Computed values

## HgCd5S3Te3 (P3m1, #156), (11-20) in-plane biaxial strain of -1%
r2SCAN results
strain energy per atom: 1.418 meV/atom
mean biaxial stress (tension positive): -0.652 GPa

## SnMgSiO5 (Amm2, #38), +0.8% strain applied along the [001] axis
rigid-ion Morse (force field) results
strain energy per atom: 0.363 meV/atom
stress along the uniaxial loading direction (positive for tension): 1.284 GPa

## HfTi3Si4 (Pm), +0.75% biaxial strain in the (001) plane
PET-OMAD-S (machine-learned potential) results
strain energy per atom: 1.414 meV/atom
mean biaxial stress (tension positive): 1.990 GPa

## GaLi3K2O4 (P21/c, #14), +1.6% equibiaxial strain in (001), other strain components zero
PET-OMat-S+D3(BJ) (machine-learned potential) results
strain energy per atom: 2.730 meV/atom
mean biaxial stress (tension positive): 2.140 GPa

## ZnAl2Se4 (zinc aluminum selenide) (I-4, #82), -2% strain applied along the [001] axis
PET-OMat-S (machine-learned potential) results
strain energy per atom: 1.295 meV/atom
stress along the uniaxial loading direction (positive for tension): -0.811 GPa

## Nb4HfC5 (R-3m, #166), +2.4% equibiaxial strain in (0001), other strain components zero
r2SCAN+rVV10 results
strain energy per atom: 27.65 meV/atom
mean biaxial stress (tension positive): 15.78 GPa

## PdNiGeSi (Pm), -3% uniaxial strain along [100]
PET-OMat-S (machine-learned potential) results
strain energy per atom: 3.588 meV/atom
stress along the uniaxial loading direction (positive for tension): -2.694 GPa

## Bi7Sb (R3m, #160), -2% strain applied along the [0001] axis
BLYP results
remark: doubtful: it relaxed to a cell whose proportions differ from the given one's by over 8%
strain energy per atom: 0.388 meV/atom
stress along the uniaxial loading direction (positive for tension): -0.179 GPa

## RbZn4As3 (P4/mmm), +1.5% biaxial strain in the (001) plane
PBE results
strain energy per atom: 2.585 meV/atom
mean biaxial stress (tension positive): 1.135 GPa

## PtWTa2Si4 (Pm, #6), +1.5% strain applied along the [010] axis
PET-OMAD-S (machine-learned potential) results
strain energy per atom: 1.101 meV/atom
stress along the uniaxial loading direction (positive for tension): 1.565 GPa

## β-sodium disulfide (P63/mmc, #194), (0001) in-plane biaxial strain of +3%
r2SCAN results
strain energy per atom: 8.743 meV/atom
mean biaxial stress (tension positive): 2.123 GPa

## YSc3Al2N6 (C2), +2% biaxial strain in the (001) plane, other dimensions held
MACE-MPA-0 (machine-learned potential) results
strain energy per atom: 13.25 meV/atom
mean biaxial stress (tension positive): 9.080 GPa